{"formula": "TiNiGa", "sg": "P-62m, No. 189", "xc": "HSE06", "density of states within about 0.2 eV of the Fermi level [states/eV per atom]": 0.341}